First-principles data

Task: estimate the DFT (r2SCAN) result for CoAuS2(11-20) (space group P63/mmc) (slab thickness = 5.0 Å).
Answer: mean nearest-neighbour (NN) spacing 2.194 angstrom, slab thickness between the outermost nuclei 3.386 angstrom and shortest interatomic distance 2.134 angstrom